Calculated properties

Task: estimate the scalar-relativistic r2SCAN result for an isolated pair of neutral Bi atoms (lowest electronic state found).
Answer: HOMO energy at 1.6 Å -4.56 eV, HOMO energy at 1.8 Å -5.05 eV, HOMO energy at 2 Å -5.46 eV, HOMO energy at 2.2 Å -5.79 eV, HOMO energy at 2.4 Å -5.94 eV and HOMO energy at 2.6 Å -5.70 eV

Task: estimate the transition-state theory on PBEsol result for a single Cu adatom on a single pseudomorphic layer of Ir on Rh(111) (remark: not checked against measurements; the added element's arrangement is assumed; only a scale, as the barrier is under 3 kT).
Answer: hop frequency per pathway in the easiest direction at 400 °C 1.5e+11 s⁻¹

Task: estimate the ωB97M-V/C-PCM//B3LYP-D4 result for the aqueous cleavage of the Si-Si bond of Si(AsH2)(SiH3)(OH)-SiH3 (a cluster model of silicon with arsenic) by water (neat H₂O, direct path not via an adduct, 3 added explicit H₂O) (remark: this method missed its lab check).
Answer: largest free energy barrier at 25 °C measured from the reactants or any preceding minimum 119.9 kJ/mol and log10(k_Eyring/s⁻¹) per bond at 25 °C in pure water -8.2

Task: estimate the HSE06 ΔSCF on r2SCAN geometries result for an O atom (neighbours Ga at 1.96 Å (which has 5 O), In at 2.16 Å (5 O), In at 2.19 Å (6 O), In at 2.21 Å (4 O); 2.52 Å from the defect) at an O vacancy holding one H (charge +1; as H on metal; the missing O was bonded to 3 Ga; nearest metals Ga at 1.6 Å, Ga at 2.1 Å, Ga at 2.7 Å, Ga at 2.8 Å and In at 3.3 Å) in a-InGaZnO4 model prepared by cooling at 3 K/ps (remark: not checked against measurements; a learned potential made the glass; includes a lasting rearrangement of the glass; without the cell's charged background, about 0.2 eV higher per unit of positive charge).
Answer: O 1s XPS binding energy shift vs. the mean over O atoms in the defect-free film 0.02 eV

Q: What does optB88-vdW on rev-vdW-DF2 geometries give for an ordered monolayer of the phosphonic acid C12H27O3P (R-PO(OH)2 → RPO3H* + ½ H2, R = dodecyl) on bare Ag(111) (3.97 molecules per nm², 2 per cell) (remark: not checked against measurements)?
A: The reaction energy per molecule relative to the uncoated surface and gas-phase molecules (negative = favorable) is -2.56 eV.

Q: What does GGA-PBEsol give for the band of the bend of OH bonded to Si (the lower in wavenumber of 2 such; one mode per cell) at the reacting site after the step O-HfCl3* + NH3 → O-HfCl2(NH2)* + HCl (earlier: HfCl4 binds at O-H and loses Cl as HCl) on hydroxylated (101) face of α-cristobalite SiO2 with 4.9 OH nm⁻² present as single silanols (1.6 nm² surface cell) (remark: not checked against measurements; the product may have lower forms; less sure, as it couples to atoms that were held; rough, from few k-points)?
A: The in-plane infrared intensity Ix + Iy per cell is 5.6 km/mol.

Q: What does harmonic transition-state theory on rev-vdW-DF2 give for CH3C(O)O* + O* → CH2C(O)O* + OH* on Ir(211) (remark: this method missed its lab check on barriers)?
A: The log10 of the forward rate constant in s⁻¹ at 200 °C, per site at unit coverages is -9.4, the log10 of the forward rate constant in s⁻¹ at 300 °C, per site at unit coverages is -5.7, the log10 of the forward rate constant in s⁻¹ at 400 °C, per site at unit coverages is -3.2 and the 300 °C reverse rate constant per site at unit coverages, log10(k/s⁻¹) is 0.5.

Q: What does HSE06 on r2SCAN geometries give for an O atom (bonded to 1 In and 2 Ga; to 2 Ga and 1 Zn without the defect; 2.91 Å from the defect) at an O vacancy holding one H (charge +1; as H on metal; the missing O was bonded to 2 Ga and 1 Zn; nearest metals Ga at 2.0 Å, Ga at 2.0 Å, Zn at 2.9 Å, Ga at 3.2 Å and Ga at 3.3 Å) in amorphous indium gallium zinc oxide with an atomic ratio of In:Ga:Zn = 1:3:2 (remark: such values missed their lab check; a learned potential made the glass)?
A: The ¹⁷O QCC (C_Q) is 5.52 MHz.

Task: estimate the PBE0-D3(BJ)/SMD//B3LYP-D4 with no outer waters result for the displacement of 2 H2O from [Pt(H2O)4]²⁺(aq) by C2O4²⁻(aq) to form [Pt(C2O4)(H2O)2](aq) (ligand, in any protonation state: oxalate) (remark: the same calculation in ωB97M-V/SMD missed its lab check; the method's mean absolute error on like measurements is 8.8 log units).
Answer: lg K for complex formation at 25 °C 25.1

Q: What does HSE give for a carbon-for-aluminum substitution in 2H-aluminum nitride (charge +2, spin 1/2, about Cs symmetry, nucleus: Al with 4 N at 1.85 to 2.04 Å, 5.15 Å from the atom with the most spin, mean of 2 alike) (remark: the isotropic part lacks core polarization)?
A: The isotropic ²⁷Al HFCC is -1.67 MHz and the axial hyperfine coupling constant b of ²⁷Al with A∥ = a + 2b is 0.27 MHz.

Task: estimate the a collision-limit estimate on ωB97M-V//PBE0-D3(BJ) result for the gas-phase reaction MoF5(OMe) → MoF5 + OMe (remark: not checked against measurements; unsure, as CCSD(T) disagrees).
Answer: upper bound on log10(k∞/s⁻¹) at 200 °C -7.2, upper bound on log10(k∞/s⁻¹) at 300 °C -2.6 and upper bound on log10(k∞/s⁻¹) at 400 °C 0.6

Q: What does r2SCAN+rVV10//rev-vdW-DF2 give for Al–ligand bond cleavage on Al-terminated Al3Ti(110) (Al(N(CH3)2)Cl* → AlCl* + N(CH3)2*) (remark: the same calculation in rev-vdW-DF2 missed its lab check)?
A: The forward activation barrier from the adsorbed reactant is 1.05 eV.